Calculated properties

Formula  Space group  Theory  Formation energy [eV per atom]
PbMg$_8$Hg$_8$Cd$_{15}$Se$_{32}$  P$\bar{4}$  HSEsol  -0.8
CuIn2AsTe2  I-4m2  HSE06+D3  -0.3
Zn$_8$Ga$_{15}$TiO$_{32}$  R$\bar{3}$m  r2SCANh  -2.1
Mg$_7$ZnGa$_{16}$Si$_8$As$_{32}$  I$\bar{4}$2m  r2SCANh  -0.4